{"compound": "GaBrI₂", "space_group": "C2/m, No. 12", "method": "HSE06+D3", "remark": "without LO-TO splitting", "ω_max(Γ) [1/cm]": 280}
{"compound": "Cs2AlBr5", "space_group": "P4/mmm", "method": "PBEsol+D3(BJ)", "ΔH_f [eV/atom]": -1.77}
{"compound": "ordered Cd₀.₂₅Zn₀.₇₅Se₀.₇₅Te₀.₂₅", "space_group": "Cm, No. 8", "system": "-3% [001] uniaxial strain", "method": "MN12-SX", "calculated bandgap energy [eV]": 1.35}
{"compound": "La3YO", "space_group": "Pm-3m", "method": "PBEsol", "remark": "without LO-TO splitting", "ω_max(Γ) [1/cm]": 292}
{"compound": "FeGaGe", "space_group": "F-43m", "method": "vdW-DF-cx", "average DOS within approximately ±0.2 eV of the Fermi level [states/eV per atom]": 0.878, "average electron speed at the Fermi level [10⁵ m/s]": 4.101}
{"compound": "VCr₃B₂", "space_group": "Fmm2, No. 42", "method": "PBEsol", "ΔH_f [eV/atom]": -0.47}
{"compound": "SrCdSn₂O₆", "space_group": "R3, No. 146", "method": "PBEsol+D3(BJ)", "remark": "doubtful: it includes the strain energy of another functional's geometry", "formation energy referenced to the R3̄ phases of CdSnO₃ and SrSnO₃ [meV atom⁻¹]": -3.396}
{"compound": "ordered ScMoSn₀.₇₅Ge₀.₂₅", "space_group": "I4mm, No. 107", "system": "with the lattice vectors of Sc₄Nb₄Sn₃Ge", "method": "PET-OMat-S (machine-learned potential)", "frequency of the lowest Γ-point optical mode (negative values denote imaginary frequencies) [1/cm]": -39.41}
{"compound": "VPd₂Pt", "space_group": "P4/mmm, No. 123", "method": "WC", "remark": "doubtful: it includes the strain energy of another functional's geometry", "formation energy referenced to the Pm3̄m phases of VPt₃ and VPd₃ [meV atom⁻¹]": -17.65}
{"compound": "Ti₂GaSb₃", "space_group": "P4̄m2, No. 115", "method": "PBEsol", "V/N [Å^3/atom]": 19.7}
{"compound": "Y₂AgCu", "space_group": "P4/mmm, No. 123", "method": "PBEsol", "frequency of the lowest Γ-point optical mode (negative values denote imaginary frequencies) [1/cm]": 30.96, "ab-plane electron-phonon resistivity at 300 K [uOhm cm]": 19.28, "phonon-limited resistivity along the c axis at 300 K [uOhm cm]": 19.16, "dimensionless electron–phonon coupling λ_el-ph": 0.373, "electronic mean free path at T = 300 K [nm]": 6.589}
{"compound": "Sr₂Rh", "space_group": "Fm3̄m, No. 225", "method": "HSE06", "remark": "without LO-TO splitting", "ω_max(Γ) [1/cm]": 124}
{"compound": "Li3SbS4", "space_group": "P-43m", "method": "PBEsol", "remark": "without LO-TO splitting", "ω_max(Γ) [1/cm]": 399}
{"compound": "In5PAs2Sb2", "space_group": "R3m", "method": "PET-MAD-S 1.6 (machine-learned potential)", "bulk modulus K [GPa]": 51}
{"compound": "ordered In₀.₂Al₀.₈P", "space_group": "R3m, No. 160", "system": "4.5 GPa", "method": "HSE06", "frequency of the lowest Γ-point optical mode (negative values denote imaginary frequencies) [1/cm]": 52.38}
{"compound": "Sc₃AlGeO₈", "space_group": "Cm, No. 8", "method": "HSE06", "remark": "doubtful: it includes the strain energy of another functional's geometry", "formation energy referenced to the C2/m phases of Al₄GeO₈ and Sc₄GeO₈ [meV atom⁻¹]": 61.80}
{"compound": "NaNb3O8", "space_group": "C2/c", "method": "r²SCAN+D3(BJ)-ATM", "remark": "doubtful: it includes the strain energy of another functional's geometry", "ΔH_f [eV/atom]": -2.86}
{"compound": "CaMoAsO6", "space_group": "P312", "method": "HSE06", "calculated bandgap energy [eV]": 1.61}
{"compound": "LaYSnSe", "space_group": "R3m", "method": "PBEsol", "bulk modulus K [GPa]": 62}
{"compound": "SrYZn₂Si₂", "space_group": "P3̄m1, No. 164", "method": "r2SCAN", "calculated bandgap energy [eV]": 0.00}
{"compound": "Ta₂Os", "space_group": "P3̄m1, No. 164", "method": "PBEsol", "remark": "without LO-TO splitting", "ω_max(Γ) [1/cm]": 204}
{"compound": "HfMnPdRh", "space_group": "F-43m", "method": "SCAN", "remark": "doubtful: it includes the strain energy of another functional's geometry", "ΔH_f [eV/atom]": -0.74}
{"compound": "AgSiSb", "space_group": "R3m, No. 160", "method": "PBEsol", "calculated E_g (direct) [eV]": 1.431}
{"compound": "Ba2HfPdO6", "space_group": "Fm-3m", "method": "PBEsol", "remark": "doubtful", "electron effective mass [m0]": 0.42}